{"formula": "amorphous indium gallium zinc oxide with an atomic ratio of In:Ga:Zn = 2:3:1", "case": "In atom (bonded to 5 O; 3.81 Å from the defect) at interstitial H (charge +1; as a hydroxyl; nearest metals Ga at 2.3 Å, Zn at 2.5 Å, In at 2.6 Å, Ga at 3.0 Å and In at 3.2 Å)", "xc": "HSE06 on r²SCAN geometries", "remark": "such values missed their lab check, which had only other elements; a learned potential made the glass", "quadrupole coupling C_Q of ¹¹⁵In [MHz]": 314}